DFT results

According to r2SCAN+rVV10, Cd-substituted perovskite CaTiO3 (1 Cd on Ca sites per 8 formula units) (relaxed to zero stress, space group Pm) (remark: not checked against measurements) has a greatest distance of any O atom from its ideal site of 0.49 angstrom.